DFT results

compound  space group  system  functional  result
ZrMoSi₄  #3  under uniaxial strain of +1.6% in the [001] direction, other dimensions fixed  revTPSS  density of states within about 0.4 eV of the Fermi level 0.315 states/eV per atom
ZrTi3Si4  Cc  -  AM05  density of states within about 0.4 eV of the Fermi level 0.405 states/eV per atom
CoNi₃Si₈  #12  biaxial ε∥ = +0.75%, (010) plane  DFT-PBE  density of states within about 0.4 eV of the Fermi level 0.226 states/eV per atom; energy relative to the unstrained cell 1.288 meV/atom; mean in-plane stress, positive in tension 2.048 GPa
Ti₃Ta₃Al₂C₄  #164  biaxial ε∥ = -0.8%, (112̄0) plane  DFT-PBEsol  density of states within about 0.4 eV of the Fermi level 0.290 states/eV per atom